DFT results

Calculations on a magnesium-on-titanium substitution (MgTi) in tetragonal Ti₂PdAl₈ (P4/mmm) (1/8 substitution) with r2SCAN+SOC (remark: doubtful) yield a ΔE_sub of 1.65 eV.